Calculated properties

[r2SCAN-D4/SMD//B3LYP-D4 with 12 explicit outer waters] formation of [WO(C3H2O4)(OH)(H2O)2] from [WO(OH)3(H2O)2] and C3H4O4 in aqueous solution with release of 2 H2O, ligand, in any protonation state: malonate (remark: not checked against measurements, and ωB97M-V/SMD's mean absolute error on binding constants is 2.5 log units): decadic logarithm of K_eq at 25 °C = 5.0
[RPBE on rescaled r2SCAN geometries] CoSi (P213), free-standing 1.32 nm diameter [111] nanowire, 98 atoms per repeat, as Co49Si49 (remark: this method missed its lab check on elements' work functions): work function = 4.50 eV
[RPBE//rev-vdW-DF2] reaction Rh(CH2CHCH2)2* + H* → Rh(CH2CHCH2)* + CH3CHCH2* on the Rh(100) surface (remark: the saddle is only one stage's, and another may be higher; DFT didn't follow the whole path): E_TS − E_IS, with the reactants adsorbed separately as the initial state = 0.84 eV
[DFT (PBEsol)] Ru(0001) (clean), band of the antisymmetric C-H stretch of CH3 bonded to N (2 modes per cell) at the reacting site after the step SiMe3* → SiMe2* + Me* (earlier: SiMe3(NMe2) dissociates at its bond to NMe2), lateral cell size 1.0 nm² (remark: the product may have lower forms): average length of the stretching bonds = 1.109 Å
[PBEsol ΔSCF on r2SCAN+rVV10 geometries] Co(0001) (clean surface), surface Co atom (bonded to 9 Co, and to N of the adsorbate; 0.2 Å above the adsorbate-free surface's top heavy atom) beside intact adsorbed 1,2,4-triazole, at a coverage of 1.19/nm² (remark: its lab check passed, but had no case like this; its calibration, in a metal, may not carry over; about the mean of a spin-split line): Co 2p3/2 binding energy (referenced to the Fermi level, calibrated to one measured line) = 778.27 eV
[LC-ωPBE-D3(BJ)/SMD//B3LYP-D4 with no outer waters] aqueous conversion of [Ti(C7H5O3)(OH)(H2O)3]²⁺ (distorted octahedral, singlet, ligand bound by 1 carboxyl O and 1 phenolic O, protonated at carboxyl O) to [TiO(C7H6O3)(H2O)4]²⁺ (octahedral, singlet, ligand bound by 1 carboxyl O, protonated at carboxyl O and phenolic O), balanced by liquid water; ligand, in any protonation state: salicylate (remark: not checked against measurements): Gibbs energy change under standard-state conditions at 25 °C = 16.9 kJ/mol
[one-shot HSE06 on r2SCAN+rVV10 orbitals and geometries] free-standing (010) slab of polar orthorhombic (Pca21) HfO2 with 6 cation layers, polar along c, each face carrying 1 × 2 Cl in place of 1 O per 26 Å² (remark: not checked against measurements; the bare film is only metastable): total-energy change per oxygen atom of the bare film replaced by 2 Cl, with uptake of HCl and release of H2O (exothermic if negative) = -1.294 eV, ΔIP vs. bare film (bulk VBM reference, mean of both surfaces) = 1.06 eV
[r2SCAN+rVV10] intact Si–O bond near the interface of amorphous SiO2 on a β-Ga2O3(-201) substrate, 1.7 Å into the amorphous SiO2 from interface 1, total charge 0, reaction: Si-O + H2 → Si-H + H-O (remark: one path at one site in one model; the bonds that change differ from those named; an end point may not be fully relaxed; the reactants have a lower arrangement; not checked against measurements): energy difference between final and initial states, E_f − E_i = -0.38 eV
[RPBE//r2SCAN+rVV10] initially unpassivated InP(110) with bromine adsorbed to an areal density of 2.7 atoms/nm², reaction 1/2 Br2(g) → Br(surface), lateral cell area of 1.47 nm² (remark: r2SCAN+rVV10 missed its lab check on metals; a rebuilt layer, which a real surface needn't reach): ΔE_r averaged over coverage from 0 to this value = -1.33 eV, mean ΔE_rxn from 1.4 nm⁻² up to this coverage = -1.62 eV
[PBEsol on r2SCAN geometries] TiSi2 (Cmcm), dissolved Ta, chemical potentials bounded by the elemental phases or spontaneous vacancy formation, competing compounds not considered (remark: not checked against measurements): Ti-rich equilibrium activation enthalpy of interstitial diffusion, with its most stable site as the zero of energy = 6.35 eV, Si-rich equilibrium activation enthalpy of interstitial diffusion, with its most stable site as the zero of energy = 8.02 eV
[r2SCAN+rVV10] a-Zr2Al2O7, reaction Al-O + HCl → Al-Cl + H-O of one molecule with one Al-O bond, attack on Al with 4 O ligands, at one bond of length 1.74 Å selected for a low TS, leaving O attached to 2 Al and 1 Zr at 115° and 129° relative to the bond (remark: this method missed its lab check on reaction energies; a learned potential made the glass; other bonds change too; the search is unsure in glasses with a metal; the molecule splits at another bond first; the attacked bond doesn't fully break): energy of the product minus that of the free molecule plus the empty glass = -0.05 eV
[PBEsol ΔSCF on r2SCAN geometries] 3C-GaP, Hf_Ga defect, charge +1, atom: Ga with 4 P at 2.35 to 2.39 Å, 3.9 Å from the defect (remark: such values missed their lab check, which had only other elements; one k-point can split like atoms by about 0.3 eV): change in gallium 2p binding energy from its perfect-crystal value = 0.32 eV
[TASK on r2SCAN+rVV10 geometries] Ir(111)/wz-Al0.86Sc0.14N(0001)/Ir(111) heterostructure under short-circuit conditions, single-domain ordered-alloy slab with 8 cation planes, minority cations forming zigzag chains, fcc iridium strained to fit the slab, atomically abrupt interfaces (remark: not checked against measurements): out-of-plane internal field E_int in the film (positive if parallel to the polarization) = 1.7 MV/cm
[rev-vdW-DF2] Ge(111) surface whose outermost atoms are each bonded to one terminal H, ordered monolayer of the alkene C14H28 (Ge-H* + R-CH=CH2 → Ge-CH2CH2R*, R = dodecyl) (remark: this kind of calculation missed its lab check): optimal packing density in terms of energy per molecule, comparing 3.61 and 4.81 = 4.81 molecules/nm²
[r2SCAN meta-GGA] an O vacancy with added Cl near the interface of amorphous HfO2 on amorphous SiO2, 0.3 Å into the amorphous HfO2 from interface 1 (remark: one site in one model; the same calculation in HSE06 missed its lab check): +1/-1 trap level above the valence band edge of amorphous HfO2 = 3.07 eV
[r2SCAN+rVV10] wurtzite AlN with Zn on 16.7% of the cation sites and Hf on 16.7% of the cation sites, (0001) film at 0% biaxial strain, one quasi-random Al32Zn8Hf8N48 cell, uniform polarization reversal through the layered hexagonal structure (remark: this method missed its lab check; real films switch at far lower fields): intrinsic switching field from the maximum slope of the energy path, forward = 27.5 MV/cm, theoretical intrinsic coercivity from the steepest slope of the polarization-reversal path, backward = 27.5 MV/cm
[r2SCAN meta-GGA] Si diffusion along the coincidence interface of Cu(111) with Si-terminated 3C-SiC(111), matched at 13:9 surface cells, rotated by 13.9°, SiC strained by -1.4% and -1.4% (remark: this method missed its lab check; an idealized interface): E_m(Si_Cu–V_Cu) along [-101] = 0.97 eV, E_m(Si_Cu–V_Cu) along [1-21] = 0.97 eV
[r2SCAN+rVV10] H-capped 4H-SiC(0001) with 12.2 H per nm² swapped for Cl (one H on every top Si before exchange), lateral cell area of 0.98 nm² (remark: a rebuilt layer, which a real surface needn't reach; on the hexagonally stacked one of this polytype's two terraces): initial-state mean Bader charge of the surface silicon atoms that go on to bond 1 added Cl = 2.87 e, ⟨q_Bader⟩ after modification, surface Si coordinated by 1 added Cl = 2.93 e, average initial length of the Si–C back bonds left unbroken by the modification, for surface Si atoms that bond to 1 added Cl = 1.879 Å, mean bond distance from surface Si carrying 1 added Cl to its back-bonded C neighbours, intact bonds, after modification = 1.880 Å
[optB88-vdW//rev-vdW-DF2] reaction 5/2 [Al(N(CH3)2)3]2(g) + ZrCpCl3(g) → ZrAl3(s) + AlCp(g) + AlCl3(g) + 15 CH3NCH2(g) + 15/2 H2(g) (remark: this method missed its lab check, putting depositions too far uphill): ΔE_elec of reaction = 28.86 eV, free energy change of the reaction at 200 °C, 1 bar of each gas = 10.34 eV, free energy change of the reaction at 300 °C, 1 bar of each gas = 7.09 eV, free energy change of the reaction at 400 °C, 1 bar of each gas = 3.83 eV
[r2SCAN+rVV10] CH4 adsorbed on GaN(10-10) with one NH2 on each top Ga and one H on each top N, coverage 1.01 × 10¹⁴ cm⁻², molecular state: surface distortion energy = 0.00 eV, E(adsorbate in adsorbed geometry) − E(relaxed free adsorbate) = 0.00 eV, adsorbate-surface interaction energy E_int at the adsorbed geometry = -0.17 eV, nonlocal dispersion contribution to the adsorption energy = -0.11 eV, zero-point energy change upon adsorption (ΔZPE) = 0.03 eV, highest harmonic wavenumber of the adsorbate = 3138 cm⁻¹
[HSE06 hybrid DFT] α-Al2O3 (R-3c), (F_O + N_O) complex, charge -1, spin 1/2, about C1 symmetry, nucleus: F with 3 Al at 1.75 to 2.10 Å, part of the defect, 2.41 Å from the atom with the most spin (remark: this charge is never the stable one): Voronoi spin population of the atom = 0.147 electrons, integrated s spin density inside the atomic PAW sphere = 0.017 electrons, p-projected spin magnetization within the atom's PAW sphere = 0.034 electrons
[HSE06 ΔSCF on r2SCAN geometries] amorphous Ga2O3, Ga atom (with a share of the trapped electrons; neighbours O at 1.95, 1.97 and 2.05 Å; nearest metal Ga at 2.46 Å; 1.43 Å from the defect) at an O vacancy (charge 0; the missing O was bonded to 3 Ga; nearest metals Ga at 1.4 Å, Ga at 1.5 Å, Ga at 2.8 Å, Ga at 3.2 Å and Ga at 3.3 Å) (remark: not checked against measurements; a learned potential made the glass): Ga 2p binding energy relative to the average for gallium in the defect-free film = 0.00 eV
[harmonic transition-state theory on rev-vdW-DF2] step Al(N(CH3)2)3* ⟶ Al(N(CH3)2)2* + N(CH3)2* over Al-terminated RuAl(100) bearing 5.0 × 10¹⁴ Cl atoms cm⁻², simulation cell of 1.61 nm² in the surface plane (remark: this method missed its lab check on clean surfaces' barriers; the layer rearranges into a higher form than its reference, and a lower one may exist; may be too fast, as any rise to the separated fragments isn't counted): log10(k_1/s⁻¹), forward step, T = 200 °C = -2.6, log10(k_1/s⁻¹), forward step, T = 300 °C = 0.1, log10(k_1/s⁻¹), forward step, T = 400 °C = 2.0
[binary-encounter-Bethe (BEB) theory on Hartree-Fock orbitals with an ωB97M-V threshold] gaseous InH(OH)2, name: hydridodihydroxoindium (remark: this method missed its lab check): σ_max (total electron-impact ionization) = 7.79 Å²
[r2SCAN meta-GGA] non-crystalline In–Ga–Zn oxide with [In]:[Ga]:[Zn] = 2:1:3, O atom (bonded to 1 In, 1 Ga and 1 Zn; 2.81 Å from the defect) at interstitial H (charge -1; as H on metal; nearest metals Ga at 1.6 Å, In at 2.1 Å, In at 2.9 Å, Zn at 3.4 Å and Ga at 3.7 Å) (remark: not checked against measurements; a learned potential made the glass; usually not the lowest form at this charge; includes a lasting rearrangement of the glass; without the cell's charged background, about 0.2 eV higher per unit of positive charge; with the core hole its sign may differ): O 1s binding energy shift in the initial-state approximation, relative to the O mean in the pristine film = -0.03 eV, O 1s binding energy shift in the initial-state approximation, relative to the same atom without the defect = -0.04 eV
[HSE06 hybrid DFT] V_O + 2 H near the a-Al2O3/a-SiO2 interface, 5.2 Å from interface 1 on the amorphous Al2O3 side (remark: one site in one model; shallow levels aren't counted; the passivant doesn't stay bonded at the defect; includes a wider rearrangement of the stack): lowest-formation-energy charge state with the Fermi level at the valence band edge of amorphous Al2O3 = 4 e, thermodynamically stable charge state for E_F at the a-Al2O3 CBM = 0.00 e
[harmonic transition-state theory on optB88-vdW//rev-vdW-DF2] the reaction Al(CH3)2Cl* → Al(CH3)2* + Cl* on Al-terminated Al3Ta(110) precovered with 8.6 CH3O per nm², 1.4 nm² cell (remark: the same calculation in rev-vdW-DF2 missed its lab check on clean surfaces' barriers; the layer has a lower arrangement that the search missed; the saddle has no imaginary mode on a rigid slab; the surface itself rearranges; the layer rearranges into a higher form than its reference, and a lower one may exist; may be too fast, as any rise to the separated fragments isn't counted): log10 of the reactive uptake coefficient at 300 °C, excluding site blocking by the layer = -20.4
[r2SCAN meta-GGA] amorphous In-Ga-O with In:Ga = 3:1, In atom (bonded to 6 O; to 7 O without the defect; 2.64 Å from the defect) at interstitial H (charge -1; as a hydroxyl; nearest metals In at 2.5 Å, In at 2.6 Å, In at 2.8 Å, In at 3.0 Å and In at 3.3 Å) (remark: such values missed their lab check, which had only other elements; a learned potential made the glass; it may ionize in a larger cell; metals trap two of the electrons, and in HSE06 such forms are almost never as stable as charge +1): ¹¹⁵In NQCC (C_Q) = 82 MHz, quadrupolar asymmetry = 0.46
[DD-r2SCAN] CuAu-I ordered InGaAs2 (P-4m2), Au on Ga's site, an ordered alloy, in its lowest form at each charge (remark: the spin is unsure; not checked against measurements): (0/-) acceptor level above the valence band = 0.34 eV, ∂(ε(0/-1) − E_VBM)/∂P = 7 meV/GPa, pressure coefficient of E_C − ε(0/-1) = 92 meV/GPa
[rev-vdW-DF2] surface reaction Ta(CH3)3Cl2(a) → Ta(CH3)2Cl2(a) + CH3(a) on Si-terminated TaSi2(10-12) with Ta preadsorbed at 17.7 atoms nm⁻², simulation cell of 1.53 nm² in the surface plane (remark: this method missed its lab check on clean surfaces' barriers; the surface itself rearranges; it may split as it lands; the layer has a lower arrangement that the search missed; the saddle is mainly another motion than the bond's breaking): E_a from the adsorbed reactant = 0.42 eV
[ωB97M-V/SMD//B3LYP-D4] cleavage of the Si–Si bond in the Si cluster model Si(OH)3-SiF3 by aqueous HF2⁻, 3 extra explicit H2O, [etchant] = 1 M, associative pathway (remark: this method missed its lab check): gas-phase electronic energy component of the Gibbs free energy of activation at 25 °C = -137.9 kJ/mol, continuum solvation contribution to the Gibbs energy of activation at 25 °C = 100.2 kJ/mol, zero-point energy contribution to the Gibbs free energy of activation at 25 °C = 9.0 kJ/mol, finite-temperature enthalpy correction to the Gibbs free energy barrier (without ZPVE) at 25 °C = -0.4 kJ/mol, entropic barrier −TΔS‡ at 25 °C = 54.5 kJ/mol
[binary-encounter-Bethe (BEB) theory on Hartree-Fock orbitals with an ωB97M-V threshold] gaseous GaMe(NH3), name: ammine(methyl)gallium (remark: this method missed its lab check): σ_max (total electron-impact ionization) = 10.1 Å²